formula & symmetry & system & theory & result \\
\hline
Hf$_{7}$N$_{8}$ & P$\bar{1}$ & - & r2SCAN meta-GGA & Wulff shape elongation 1.01; Wulff shape flatness 1.05; percentage of total facet area from the dominant form in the equilibrium morphology 30.8 %; Wulff-averaged surface energy 1.63 J/m^2; energy of formation for a particle 5 nanometres in size -1.728 eV/atom; equilibrium morphology sphericity 0.83 \\
MoTaC & C2/m & temperature: 1600 & PET-MAD, by classical dynamics & average linear CTE (300–1600 K, MD with a universal MLIP) 6.0 10⁻⁶/K \\
NaBaScSi2O7 & P21/m & - & r2SCAN+rVV10 & shear modulus G 50 GPa; Young's modulus E 129 GPa \\
monticellite (MgCaSiO$_{4}$) & - & - & HSE06 hybrid DFT & calculated band gap 6.53 eV \\
monoclinic WZnSr$_{2}$O$_{6}$(011) slab & - & - & r2SCAN meta-GGA & E$_{surf}$ 1.08 J/m^2 \\
NbSn & P213 & - & r2SCAN meta-GGA & enthalpy of formation -0.11 eV/atom \\
In$_{9}$Pt$_{4}$Ca$_{11}$ & Cmmm & - & r2SCAN meta-GGA & D$_{calc}$ 6.08 g/cc; energy above the convex hull of competing phases 37 meV atom⁻¹; atomization energy per atom 3.52 eV/atom; N(E$_{F}$) 0.57 per eV per atom \\
LaBaO(203) slab & P4/nmm & - & r2SCAN meta-GGA & E$_{surf}$ 0.45 J/m^2 \\